Compound  Space group  Theory  Remark  Formation energy [eV/atom]
Hf₂InN  R3̄m  WC  doubtful: it includes the strain energy of another functional's geometry  -1.2